Q: What does PET-OMat-S (machine-learned potential) give for InBN2 in P-4m2, no. 115 (ε_biax = -1% in the (001) plane)?
A: The ΔE vs. the undeformed cell is 2.116 meV atom⁻¹ and the average in-plane normal stress (+ tensile, − compressive) is -3.365 GPa.

Task: estimate the rigid-ion Morse (force field) result for 3R-copper aluminum oxide (ε_biax = +1% in the (0001) plane).
Answer: ΔE vs. the undeformed cell 2.317 meV atom⁻¹ and average in-plane normal stress (+ tensile, − compressive) 3.701 GPa

Task: estimate the Tersoff (force field) result for diamond-cubic germanium (ε_biax = -1.5% in the (001) plane).
Answer: ΔE vs. the undeformed cell 5.041 meV atom⁻¹ and average in-plane normal stress (+ tensile, − compressive) -2.422 GPa

Q: What does GFN1-xTB (tight binding) give for fcc palladium (under uniaxial strain of +2.4% in the [001] direction)?
A: The ΔE vs. the undeformed cell is -0.242 meV atom⁻¹ and the stress along the uniaxial loading direction (positive for tension) is 0.302 GPa.

Task: estimate the DFT-LDA result for zinc-blende silicon carbide (+4.5% axial strain along [111] at fixed cross-section).
Answer: ΔE vs. the undeformed cell 32.58 meV atom⁻¹ and stress along the uniaxial loading direction (positive for tension) 22.79 GPa

Q: What does PBEsol+D3(BJ) give for zinc oxide in F-43m, no. 216 (-4.5% axial strain along [111] at fixed cross-section)?
A: The ΔE vs. the undeformed cell is 15.99 meV atom⁻¹ and the stress along the uniaxial loading direction (positive for tension) is -9.975 GPa.

Q: What does r2SCAN meta-GGA give for rhombohedral germanium telluride (+1.5% biaxial strain parallel to (0001), zero out-of-plane strain)?
A: The ΔE vs. the undeformed cell is 3.945 meV atom⁻¹ and the average in-plane normal stress (+ tensile, − compressive) is 1.597 GPa.

Q: What does DFT (PBEsol) give for cadmium oxide in Fm-3m, no. 225 (ε_biax = -0.75% in the (111) plane)?
A: The ΔE vs. the undeformed cell is 0.901 meV atom⁻¹ and the average in-plane normal stress (+ tensile, − compressive) is -1.509 GPa.

Q: What does PET-OMAD-S (machine-learned potential) give for sodium azide in R-3m, no. 166 (under uniaxial strain of +2% in the [0001] direction)?
A: The ΔE vs. the undeformed cell is 1.271 meV atom⁻¹ and the stress along the uniaxial loading direction (positive for tension) is 1.406 GPa.

Q: What does PET-OMAD-S (machine-learned potential) give for YGa2 in P6/mmm (+3.6% biaxial strain in the (0001) plane, other dimensions held)?
A: The ΔE vs. the undeformed cell is 31.84 meV atom⁻¹ and the average in-plane normal stress (+ tensile, − compressive) is 6.415 GPa.

Q: What does DFT (PBEsol) give for wurtzite zinc sulfide (ε_biax = +0.75% in the (0001) plane)?
A: The ΔE vs. the undeformed cell is 0.770 meV atom⁻¹ and the average in-plane normal stress (+ tensile, − compressive) is 1.160 GPa.

Q: What does AM05 give for Föppl-structure lithium peroxide (ε_biax = -3% in the (11-20) plane)?
A: The ΔE vs. the undeformed cell is 8.520 meV atom⁻¹ and the average in-plane normal stress (+ tensile, − compressive) is -5.720 GPa.

Task: estimate the GFN1-xTB (tight binding) result for PtS in P42/mmc (-1% biaxial strain in the (001) plane) (remark: doubtful: it relaxed to a cell whose proportions differ from the given one's by over 8%).
Answer: ΔE vs. the undeformed cell 1.035 meV atom⁻¹ and average in-plane normal stress (+ tensile, − compressive) -0.852 GPa

Task: estimate the MACE-MPA-0+D3(BJ) (machine-learned potential) result for rock-salt calcium selenide (under uniaxial strain of +3% in the [001] direction).
Answer: ΔE vs. the undeformed cell 7.375 meV atom⁻¹ and stress along the uniaxial loading direction (positive for tension) 2.907 GPa

Q: What does GFN1-xTB (tight binding) give for 2H-MoSSe in P63mc (+2% biaxial strain in the (0001) plane, other dimensions held) (remark: doubtful: it relaxed to a cell whose proportions differ from the given one's by over 8%)?
A: The ΔE vs. the undeformed cell is 7.871 meV atom⁻¹ and the average in-plane normal stress (+ tensile, − compressive) is 3.216 GPa.

Q: What does DFT (PBEsol) give for Au in Fm-3m (-2% biaxial strain in the (001) plane) (remark: doubtful)?
A: The ΔE vs. the undeformed cell is 3.004 meV atom⁻¹.

Task: estimate the DFT (PBEsol) result for antiperovskite Ca3NSb (ε_biax = -2% in the (111) plane).
Answer: ΔE vs. the undeformed cell 8.865 meV atom⁻¹ and average in-plane normal stress (+ tensile, − compressive) -3.199 GPa

Q: What does PET-OMat-S (machine-learned potential) give for perovskite MgCNi3 (-3.6% biaxial strain parallel to (001), zero out-of-plane strain)?
A: The ΔE vs. the undeformed cell is 43.13 meV atom⁻¹ and the average in-plane normal stress (+ tensile, − compressive) is -19.20 GPa.

Task: estimate the PET-OMAD-S+D3(BJ) (machine-learned potential) result for ordered Cd0.5Zn0.5S in P-4m2, no. 115 (ε_biax = -1.2% in the (001) plane).
Answer: ΔE vs. the undeformed cell 1.250 meV atom⁻¹ and average in-plane normal stress (+ tensile, − compressive) -0.798 GPa

Q: What does PBE+rVV10L give for Ca3BN3 in P4/mmm, no. 123 (ε_biax = -2.4% in the (001) plane)?
A: The ΔE vs. the undeformed cell is 10.19 meV atom⁻¹ and the average in-plane normal stress (+ tensile, − compressive) is -4.761 GPa.

Q: What does PET-MAD-S 1.6 (machine-learned potential) give for CaMg2As2 in P-3m1, no. 164 (ε_biax = +1.5% in the (0001) plane)?
A: The ΔE vs. the undeformed cell is 3.923 meV atom⁻¹ and the average in-plane normal stress (+ tensile, − compressive) is 1.742 GPa.

Task: estimate the PET-OMat-S (machine-learned potential) result for CsCl-type MgAu (under uniaxial strain of -0.8% in the [001] direction).
Answer: ΔE vs. the undeformed cell 0.183 meV atom⁻¹ and stress along the uniaxial loading direction (positive for tension) -0.412 GPa

Task: estimate the PBE+D3 result for alpha-lithium oxide (ε_biax = -1.2% in the (111) plane).
Answer: ΔE vs. the undeformed cell 1.589 meV atom⁻¹ and average in-plane normal stress (+ tensile, − compressive) -2.531 GPa

Q: What does PET-OMAD-S (machine-learned potential) give for hexagonal rhenium diboride (under uniaxial strain of +1% in the [0001] direction)?
A: The ΔE vs. the undeformed cell is 2.321 meV atom⁻¹ and the stress along the uniaxial loading direction (positive for tension) is 8.127 GPa.